Calculated properties

According to r²SCAN, a Br_{F} center in fluorite CaF2 (remark: this charge state isn't settled) has a minimum Br–F interatomic distance in charge state +4 of 1.92 Å and a Br dopant offset from the lattice site at q = +4 of 0.01 Å. According to r²SCAN, C substituting for Si at the Σ5 (210)[001] symmetric tilt grain boundary in fluorite NiSi2 (one solute atom per 1.30 nm²) (remark: not checked against measurements; the cut leaves faces that lie above the crystal's plain ones) has a free-surface segregation energy from its most stable form, off the lattice sites beside an empty Si site, in bulk NiSi2 (negative if bound) (solute at its most stable site on either fracture surface) of -2.13 eV. According to harmonic transition-state theory on r²SCAN+rVV10//rev-vdW-DF2, Al(N(CH3)2)Br* ⟶ Al(N(CH3)2)* + Br* over the Al termination of D023-type ZrAl3(110) (remark: the same calculation in rev-vdW-DF2 missed its lab check on barriers) has a log10(k1/s⁻¹), forward step, T = 200 °C of 6.1, a log10(k1/s⁻¹), forward step, T = 300 °C of 7.2, a log10(k1/s⁻¹), forward step, T = 400 °C of 8.0 and a log10 of the reverse rate constant in s⁻¹ at 300 °C, per site at unit coverages of 10.4. At the r²SCAN+rVV10 level, a surface Al atom (bonded to 6 Ni and 4 Al, and to Mg of the adsorbate; 0.1 Å below the adsorbate-free surface's top heavy atom) beside adsorbed MgCp2 (with a ligand detached from its metal) on clean (110) surface of NiAl (surface concentration Γ = 1.08 nm⁻²) (remark: partly dissociated, with a bond stretched by over 18%) shows a shortest Al–Ni bond length of 2.44 Å, a length of the longest aluminum–nickel bond of 2.51 Å, a smallest bonded Al–Al distance of 2.82 Å, a largest bond length d(Al–Al) of 2.92 Å and a surface–adsorbate Al–Mg bond length of 2.93 Å. According to dielectric-dependent range-separated hybrid r²SCAN, intralayer interstitial Pt in free-standing monolayer MoTe2 (2H phase) (remark: the defect holds the carrier little better than the perfect sheet does; such values missed their lab check) has a double acceptor level (-2/-1) above Ev of 1.98 eV, a double acceptor level (-2/-1) below Ec of -0.07 eV and a defect level ε(-1/-2) with respect to the vacuum level of -3.42 eV. At the r²SCAN level, a Zn atom (bonded to 4 O; 3.11 Å from the defect) at an O vacancy with one H 3.9 Å away (charge -1; as H on metal; the missing O was bonded to 2 Ga and 1 Zn; the metals nearest to the vacant site are Zn at 1.2 Å, Ga at 1.8 Å, Ga at 2.2 Å, Zn at 3.1 Å and Zn at 3.6 Å) in a-In–Ga–Zn–O with cation ratio In:Ga:Zn = 1:3:2 (remark: such values missed their lab check; a learned potential made the glass; metals trap two of the electrons, and in HSE06 such forms are almost never as stable as charge +1; includes a lasting rearrangement of the glass) shows a C_Q(⁶⁷Zn) of 27.8 MHz and an electric-field-gradient (EFG) asymmetry η of 0.86. At the HSE level, Tc on Mg's site in MgO in Fm-3m (charge +3, spin 1, about D4h symmetry, nucleus: O with 6 Mg at 2.04 to 2.14 Å, 4.67 Å from the atom with the most spin, mean of 8 alike) shows a ¹⁷O Fermi contact term of -0.18 MHz, a ¹⁷O anisotropic HFCC A_aniso (A∥ = A_iso + 2A_aniso) of -0.19 MHz, a ¹⁷O quadrupole coupling constant of -0.29 MHz, an EFG asymmetry (Vxx − Vyy)/Vzz of 0.66, a spin-up minus spin-down electron count in the atom's Voronoi cell of 0.001 electrons and an integrated p spin density inside the atomic PAW sphere of 0.001 electrons. At the PW6B95-D3(BJ)//ωB97X-D3(BJ) level, the gas-phase protolysis HfF4 + (CH3)3CNH2 → Hf((CH3)3CNH)F3 + HF (remark: the same calculation in ωB97M-V missed its lab check on transition metals' reaction enthalpies) shows a heat of reaction ΔH at 298 K of 93.6 kJ mol⁻¹. At the ωB97M-V//ωB97X-D3(BJ) (ωB97X-V for some structures) level, the gas-phase reaction between W(CH3)6 and SiF2 yielding the insertion product W(SiF2CH3)(CH3)5 (remark: this method missed its lab check on activation energies) shows an activation enthalpy ΔH‡ at 298 K for the singlet pathway from isolated reactants of 0.1 kJ mol⁻¹. At the RPBE-D3(0) on r²SCAN+rVV10 geometries level, single H atom on free-standing 1H-WSe2 (monolayer), two Se vacancies, one per face, at the shortest possible distance (remark: r2SCAN+rVV10 missed the one such barrier measured; partly strain, at r2SCAN+rVV10's lattice constant) shows a transition-state energy ETS for penetration (isolated-atom reference) of -1.79 eV and a transition-state energy for crossing the sheet vs. ½ H2 of 0.49 eV. According to HISS, an O vacancy near the amorphous SiO2/β-Ga2O3(-201) interface (3.7 Å into β-Ga2O3 from interface 1, site bonded to 3 Ga) (remark: one site in one model; a nearby site is lower; a lower state of another sort isn't counted; not converged with the cell's size; the same calculation in HSE06 missed its lab check) has an effective correlation energy U (negative for negative-U behavior), charge state +1 of -0.57 eV. According to optB88-vdW on rev-vdW-DF2 geometries, an ordered monolayer of the phosphonic acid C6H7O3P (R-PO(OH)2 → RPO3* + H2, R = phenyl) on bare Ag(111) (3.97 molecules per nm², 2 per cell) (remark: not checked against measurements) has an average reaction energy per adsorbate (uncoated surface and gas as reference, negative = favourable) of -0.29 eV. According to r²SCAN ΔSCF on r²SCAN+rVV10 geometries, an O atom (bonded to C; one of 5 alike) of intact adsorbed W(CO)6 on monoclinic HfO2(-111) fluorinated to 18.3 F atoms/nm² (surface concentration Γ = 0.76 nm⁻²) (remark: its lab check passed, but had no case like this; the surface is metastable, as it has a lower form; a bond of the surface opens) has an O 1s binding energy (referenced to the vacuum level of the adsorbate-free surface, calibrated to one measured line) of 539.61 eV, a ΔEB(O 1s) relative to the substrate line of 1.78 eV, an O 1s initial-state shift vs. the substrate line of 1.07 eV and an O 1s core-level shift from the substrate line (final-state part only) of 0.71 eV. At the transition-state theory on RPBE//r²SCAN+rVV10 level, the reaction O-AlMeCl* + O → O-AlCl(CH2)* + OH (hydrogen abstraction by a radical; following O-H* + AlMe2Cl → O-AlMeCl* + CH4; the grafted Al is bonded to one O and two OH of the surface) on hydroxylated α-Al2O3(0001) with 15.3 bridging OH per nm² (1.37 nm² surface cell) (remark: not checked against measurements) shows a common logarithm of the rate coefficient in s⁻¹ for reaction from the adsorbed state at T = 100 °C of 11.1, a common logarithm of the rate coefficient in s⁻¹ for reaction from the adsorbed state at T = 200 °C of 11.5, a common logarithm of the rate coefficient in s⁻¹ for reaction from the adsorbed state at T = 300 °C of 11.7 and a common logarithm of the rate coefficient in s⁻¹ for reaction from the adsorbed state at T = 400 °C of 11.9. At the HSE06-D3//r²SCAN+rVV10 level, H2O2 adsorbed on Si(110), with one H on each top Si atom (coverage 0.80 per nm², reacted: split into 2 × OH (on Si), 1 O-O bond opened) (remark: not checked against measurements; other products may be lower) shows an energy of reactive adsorption from the gas phase, negative for exothermic adsorption of -4.20 eV. According to r²SCAN, Y on Hf's site next to a vacancy of O in HfSiO4 in I41/amd (in its lowest form at each charge) (remark: not checked against measurements) has a transition level (-1/+1) above Ev of 2.76 eV, a pressure derivative of the (+1/-1) level position above the valence-band maximum of -10 meV/GPa and a rate of change with pressure of EC − ET for the (+1/-1) level of 34 meV/GPa. According to rev-vdW-DF2, SiHCl2 adsorbed on Ru/Si-terminated CsCl-type RuSi(110) precovered with 2.1 tmm per nm² (0.97 nm² cell, tmm: trimethylenemethane) (remark: this method missed its lab check on clean surfaces) has an E_form (ref. HCl(g), SiH4(g), H2(g)) of -3.13 eV and a change in adsorption energy relative to the clean surface (positive = weaker binding) of -0.03 eV. According to PBEsol on HSE06 geometries, a Si_{P} center in InP (charge 0, spin 1/2, about Cs symmetry, nucleus: P with 4 In at 2.56 to 2.59 Å, 4.14 Å from the atom with the most spin, mean of 2 alike) (remark: sensitive to the k-mesh; the isotropic part lacks core polarization; in a test radical the isotropic part was over 25% off the all-electron value) has an A_iso(³¹P) of 17.6 MHz and a b(³¹P) (A∥ = a + 2b) of 16.5 MHz. According to r²SCAN, an O atom (bonded to 4 In; 3.97 Å from the defect) at interstitial H (charge -1; as a hydroxyl; nearest metals In at 2.4 Å, In at 2.6 Å, In at 2.6 Å, In at 2.9 Å and In at 2.9 Å) in amorphous In2O3 (a-In2O3) (remark: such values missed their lab check; a learned potential made the glass; it may ionize in a larger cell; metals trap two of the electrons, and in HSE06 such forms are almost never as stable as charge +1; includes a lasting rearrangement of the glass; the sign means little, as η is near 1) has a ¹⁷O QCC (C_Q) of -1.57 MHz and an electric-field-gradient (EFG) asymmetry η of 0.96. According to HSE06 ΔSCF on r²SCAN geometries, the As_{Te}-As_{Te} associate in CdTe (charge +2, atom: Cd with 1 As at 2.63 Å and 3 Te at 2.73 to 3.23 Å, 2.6 Å from the defect) (remark: such values missed their lab check, which had only other elements) has a Cd 3d XPS chemical shift relative to the defect-free host of 0.68 eV. At the ωB97M-V//ωB97X-D3(BJ) level, gaseous Pt(MeCp)(NH2)3 (remark: a ground state's spin is unsure) shows a ΔEST (triplet minus singlet) of 37.6 kJ mol⁻¹. At the HSE06 + transition-state theory with a kT/h prefactor level, a near-interface Ga dangling bond backed by three N, SiO2 on the polar faces of GaN (0.7 Å into the GaN from interface 1, the Ga face, (0001), of GaN against SiO2, total charge 0, reaction: among the atoms of Ga-H + HCl, a step that breaks Ga-H and O-H and forms Ga-Cl and H-H) (remark: one path at one site in one model; a more direct path may be much lower; not checked against measurements) shows a decadic logarithm of the forward rate constant in 1/s, corrected for zero-point energy, at 125 °C of 8.5, a decadic logarithm of the forward rate constant in 1/s, corrected for zero-point energy, at 400 °C of 10.5, a base-10 logarithm of the reverse rate constant (s⁻¹) including zero-point energy at 125 °C of 6.6 and a base-10 logarithm of the reverse rate constant (s⁻¹) including zero-point energy at 400 °C of 9.4. According to r²SCAN, silicon segregated at the Ir(111)∥Ti(0001) coincidence interface (Ir-site substitution (most open site), one solute atom every 1.02 nm², 16:13 lattice match of surface cells, rotated 13.9°, Ti under 2.7% and 2.7% strain) (remark: not checked against measurements; an idealized interface, with no sites tried inside the Ti; the interface's composition is only metastable; a lower structure may exist) has a segregation energy relative to a substitutional site in bulk Ir (negative = favorable segregation) of 0.29 eV. At the r²SCAN+rVV10 level, the reaction B-N + H2S → B-SH + H-N of one molecule with one B-N bond in amorphous sp²-BN (for one representative 1.51 Å B–N bond, attacked B coordinated by 3 N, leaving N by 3 B, at 102° and 125° to the breaking bond) (remark: not checked against measurements; the glass is a bond-switching model) shows an energy of the molecular precursor state relative to the gas-phase molecule plus the empty glass of -0.17 eV.